Calculated properties

With r²SCAN, we obtain for hexagonal YPd3Ga2 (P6/mmm, #191) a mean net atomic charge of Y from Bader analysis of 1.81 e, a mean net atomic charge of Pd from Bader analysis of -0.78 e and a mean net atomic charge of Ga from Bader analysis of 0.27 e.
With r²SCAN, we obtain for LaPdPtGa (P-3m1) an E_f of -0.98 eV per atom.
With r2SCAN+rVV10, we obtain for triclinic C15H10BrClO (P-1, #2) a calculated Eg of 2.21 eV.
Calculations on orthorhombic SrLa3MgAlO8 (Amm2, #38) with r²SCAN yield an O 2p orbital occupancy per atom of 5.0 and an occupied O 2p band center relative to the valence band maximum of -1.69 eV.
With r²SCAN, we obtain for hexagonal CaFe3Ge2 (P63/mmc, #194) a real part of the dielectric function at 633 nm of -3.2 and an absorptive part ε2 of the complex permittivity for 633 nm light of 15.
With r²SCAN, we obtain for rhombohedral CaAu4Zn2Ga (R-3m, #166) a bare conduction-electron plasma energy Ep of 6.43 eV, a minimum unscreened ħω_p over polarizations of 5.17 eV, a lowest plasmon energy of 11.30 eV, a −ε1/ε2 at 633 nm of 0.67, a solar-weighted absorptance of an optically thick sample of 25 % and a T_vis of a 10 nm film of 22 %.
Calculations on tetragonal ordered Hg0.25Cd0.75Te (I-42m, #121) with HSE yield a calculated Eg of 1.15 eV. As measured, Hg0.25Cd0.75Te (alloy, F-43m) has an optical gap of 1.15 eV (film, electrodeposited as x = 0.72, annealed at 300 C with Hg loss, optical absorption).
With r²SCAN, we obtain for monoclinic ordered Mg0.5Zn0.5Pd2 (C2/m, #12) an avg. Im ε_inter for λ from 800 to 2500 nm of 17.
Calculations on Cs2Y2PaSe6 (C2/m) with r2SCAN+rVV10 yield a calculated smallest direct gap of 0.79 eV and a calculated fundamental gap including spin–orbit effects of 0.62 eV.
Calculations on monoclinic Na2HoTmSe4 (P2/m, #10) with r2SCAN+rVV10 yield an average volume per atom of 24.6 A^3/atom.
Calculations on rhombohedral Bi4SeS2 (R-3m, #166) with r2SCAN+rVV10 yield a maximum ρλ over the transport axes of 314 ×10⁻¹⁶ Ω m².
With r²SCAN, we obtain for monoclinic Y6CS5 (C2/m, #12) a principal component of the electric field gradient at the carbon site of 0.03 ×10²¹ V/m².